DFT results

MnGaCr<sub>2</sub>Te<sub>6</sub> (manganese gallium chromium telluride) (R3) by r2SCAN+rVV10 -> field gradient Vzz (Mn) 0.31 ×10²¹ V/m², field gradient's asymmetry (Mn) 0.00, quadrupole coupling size (Mn) 2.45 MHz, highest NQR line (Mn) 0.735 MHz, field gradient Vzz (Ga) 1.82 ×10²¹ V/m², field gradient's asymmetry (Ga) 0.00
RbCdPdBr<sub>6</sub> (rubidium cadmium palladium bromide) (C2) by r2SCAN+rVV10 shifted to the HSE06 gap -> refractive index at long wavelengths 2.06, electronic permittivity 4.22, refractive index at 589 nm 2.24, birefringence at long wavelengths 0.111, birefringence at 589 nm 0.131, onset of direct absorption at 1 per μm 1.67 eV
FePd4Cu3 (P4/mmm) by r²SCAN -> states at the Fermi level per eV per atom of its element (Fe 3d) 0.58, states at the Fermi level per eV per atom of its element (Pd 4d) 0.13, states at the Fermi level per eV per atom of its element (Cu 3d) 0.11
Nb<sub>3</sub>Cu<sub>3</sub>C (niobium copper carbide) (Fd-3m) by r²SCAN -> permittivity at 633 nm (ε1) 1.2, permittivity at 633 nm (ε2) 21